First-principles data

Within r2SCAN+rVV10, MnN2S2 (space group P-1) (remark: without LO-TO splitting) is found to have a top optical phonon of 2402 cm⁻¹.
Within r2SCAN + SOC, electrons in SrLaGa3O7 (space group Cmm2) is found to have a highest power factor over relaxation time (300 K) of 2.6 ×10¹⁰ W/(m K² s), a highest power factor over relaxation time (600 K) of 7.1 ×10¹⁰ W/(m K² s) and a highest power factor over relaxation time (900 K) of 13 ×10¹⁰ W/(m K² s).